Computed values

We ran r2SCAN+rVV10//rev-vdW-DF2 on *MoBr$_{4}$ → *MoBr$_{3}$ + *Br on NH*-precovered Mo(110), 10.7 NH* nm⁻² (A = 1.12 nm²) (remark: the same calculation in rev-vdW-DF2 missed its lab check on clean surfaces' barriers; the top lies below the separated reactants or products) and found that its transition-state energy referenced to the vapor-phase reactant is -3.15 eV.